Simulation summary

SG4 run on AlAsGaSb (space group No. 25) finished: volume = 25.6 Å3/atom